First-principles data

r²SCAN predicts that a 2D sheet of PbO (in-plane uniaxial ε = -1.2%, ⊥ shortest lattice translation) has an electron affinity of 1.86 eV.

GGA-PBEsol gives a 2D sheet of SnMgO$_2$ an electron affinity of 2.97 eV.

HSE06@PBE gives a 2D sheet of GaSe (in-plane uniaxial ε = +1.5%, ⊥ shortest lattice translation) an electron affinity of 3.83 eV.

GGA-PBE gives a 2D sheet of Bi$_2$Sb$_4$Se$_3$Te$_6$ an electron affinity of 4.46 eV.

GGA-PBE predicts that a 2D sheet of SrSbSe$_2$Cl has an electron affinity of 4.99 eV.

r²SCAN gives a sheet of AlS an electron affinity of 3.88 eV.

PBE+D3(BJ) gives a sheet of Sb4S3SeTe2 (+2.4% uniaxial strain in its plane, at right angles to a shortest lattice vector) (remark: doubtful) an electron affinity of 4.56 eV.

r²SCAN gives a 2D sheet of ZrSSe an electron affinity of 5.27 eV.